Within PBEsol on r2SCAN geometries, cobalt at an interstitial site in W (No. 223) (remark: not checked against measurements) is found to have an impurity formation energy of Co with μ_Co = E_bulk(Co) of 4.55 eV.
Within optB88-vdW//r2SCAN+rVV10, the reaction [C2H3O2]* + AlMe2(OiPr) → Me* + [C2H3O2]AlMe(OiPr) (AlMe2(OiPr) = isopropoxodimethylaluminium) at a full inhibitor layer of acetic acid (bound by AcOH + OH* → C2H3O2* + H2O; 3.4 per nm²), less one molecule per cell, on a-SiO2 with an OH site density of 4.1 sites/nm² (in-plane cell area 1.45 nm²) (remark: not checked against measurements; one patch of a glass that a learned potential made; the slab has a lower form) is found to have a ΔE_rxn (separated reactants → adsorbed products) of -2.10 eV and a reaction energy to the fully separated products, referenced to the separated reactants of -1.00 eV.
BaIr2P2 (No. 139) (relaxed using the r2SCAN functional) was studied in r2SCAN + Boltzmann transport with a constant mean free path (remark: not checked against measurements), where its transverse orbital magnetoresistance Δρ/ρ at Bλ = 100 T nm (averaged over three axes) equals 0.65 %, its transverse orbital magnetoresistance Δρ/ρ at Bλ = 1000 T nm (averaged over three axes) equals 25 %, its longitudinal Lorentz-force magnetoresistance Δρ/ρ0 (three-axis mean, B × mean free path = 100 T nm) equals 0.28 % and its longitudinal Lorentz-force magnetoresistance Δρ/ρ0 (three-axis mean, B × mean free path = 1000 T nm) equals 11 %.
Diffusion of interstitial germanium in bixbyite Y2O3 (path: the lowest for long-range travel, charge 0) was studied in DFT-HSE06 (remark: not checked against measurements), where its barrier height for migration equals 0.85 eV.